At the r²SCAN level, an extra S atom in amorphous W2N (mean over cells) (remark: not checked against measurements; the glass itself settled at a saddle, which makes this unsure; a cell of the glass isn't fully settled; the settled glass's own saddles weren't calculated, which makes the barrier unsure; an unconverged hop may be higher; leaves out a cell with no converged saddle; a learned potential made the glass) shows a zero-point correction to the activation energy of permeation (from triplet S2 gas) of 0.03 eV.